{"compound": "gaseous HfF2(NMe2)2⁻", "system": "doublet, anion of: bis(dimethylamido)difluorohafnium", "method": "ωB97X-D3(BJ)", "remark": "the ion is at best metastable", "zero-point energy [eV]": 4.523}
{"compound": "Nb,N-codoped monoclinic HfO2 (P21/c) with Nb on 6.25% of cation sites and N on 3.12% of anion sites", "system": "stress-free, one quasi-random Hf30Nb2O62N2 cell", "method": "HSE06", "mean static permittivity (at fixed strain)": 18.0, "lowest principal static permittivity (at fixed strain)": 14.6, "middle principal static permittivity (at fixed strain)": 19.1, "highest principal static permittivity (at fixed strain)": 20.3}
{"compound": "InGaZnO4 in the amorphous phase", "system": "O atom (bonded to 1 In, 1 Ga and 1 Zn; 3.14 Å from the defect) at interstitial H (charge +1; as a hydroxyl; nearest metals Ga at 2.3 Å, In at 2.7 Å, In at 2.8 Å, Ga at 2.8 Å and In at 3.0 Å)", "method": "r²SCAN", "remark": "such values missed their lab check; a learned potential made the glass", "quadrupole coupling C_Q of ¹⁷O [MHz]": 4.43, "field-gradient asymmetry η": 0.56}
{"compound": "the gas-phase dissociative ionization e⁻ + Hf(MeCp)Me → Hf(MeCp) + CH3⁺ + 2 e⁻", "method": "B2GP-PLYP-D3(BJ)//ωB97X-D3(BJ)", "remark": "not checked against measurements; spin-contaminated", "thermochemical threshold energy at 0 K [eV]": 12.86}